Simulation summary

MS1 run on B2Ba2MnO6 [C2/m, no. 12], spins ferromagnetic finished: formation energy = -2.67 eV per atom